Computed values

InAl3BAs5 [R3m] was studied in HSE06, where its calculated largest energy gap near the Fermi level equals 0.330 eV and its calculated energy separation between the highest filled and lowest empty states equals 0.330 eV.

A (0001)-oriented surface of V-Ir compound VIr3 [P6_3/mmc] (6.5 Å thick film) was studied in HSE06, where its calculated bandgap energy equals 0.00 eV.

Within rVV10, a sheet of C3NH5Br [P-1] (N = 2 layers) is found to have a cleavage energy of 0.37 J m-2.

Within HSE06, a substitutional Br impurity at the Te site in scandium telluride (Sc7Te) [Cmcm] (site fraction 1/4) is found to have a DOS near EF (about ±0.4 eV) of 0.830 states/eV per atom.

Within r²SCAN, a neutral Na interstitial in NaBiZr2O6 [C2/m] (30-atom cell) is found to have a net spin magnetization integrated over the cell of 1 μ_B and a maximum site-projected spin moment of 0.154 μ_B.

Within N12-SX, a sheet of YHSe2 [P21/m] (1 layer) is found to have a calculated bandgap energy of 2.77 eV.

Within WC, Sr2IrPtSn4 [Amm2] is found to have a DOS near EF (about ±0.4 eV) of 0.407 states/eV per atom.

Within r²SCAN, Ge substituting for Te in PtTe2 [P-3m1] (1 in 18) is found to have a substitution energy of 0.39 eV.

Within optB88-vdW, a substitutional Se impurity at the As site in MgSiPAs [I2_12_12_1] (site fraction 1/10) is found to have a calculated largest energy gap near the Fermi level of 1.361 eV and a calculated energy separation between the highest filled and lowest empty states of 0.000 eV.

CsRbSn2O3 [R-3m] was studied in CAM-B3LYP, where its calculated largest energy gap near the Fermi level equals 4.947 eV and its calculated energy separation between the highest filled and lowest empty states equals 4.947 eV.

yttrium silver selenide (Y5AgSe4) [C2/m] was studied in PET-MAD-S 1.6 (machine-learned potential), where its bulk modulus K equals 73 GPa.

The (0001) surface of Tb2O3 [P-3m1] (11.5 Å film) was studied in PBEsol, where its net magnetization equals 2.40 Bohr magnetons per atom.